First-principles data

Q: What does DFT (r2SCAN) give for tetragonal Sr2Au7Ge in P-4m2, no. 115?
A: The V/N is 22.4 Å^3/atom.